HSE06 predicts that the calcium gold germanide CaAuGe [P-6m2, no. 187] has a lowest optical phonon at the zone centre (negative if imaginary) of 103.4 cm⁻¹.